Computed values

r²SCAN predicts that Sc6Al2C [Fm-3m, no. 225] has a product λ⟨ω²⟩ of EPC constant and mean square phonon frequency in r2SCAN, with any SOC correction of 304 meV² and a logarithmic average phonon frequency ω_log in r2SCAN, including any spin-orbit correction of 24.9 meV.